DFT results

Compound & Space group & experiment & Functional & Result \\
\hline
LaGaAl2 & Amm2 & - & DFT (r2SCAN) & width of the hyperbolic frequency range 0.00 eV; interband ε_2 averaged over 800–2500 nm 37 \\
tin telluride & Pnma & SnTe (rock salt): band gap 0.18 eV (300 K, direct) & GW (G₀W₀@HSE06) & computed energy gap 0.66 eV \\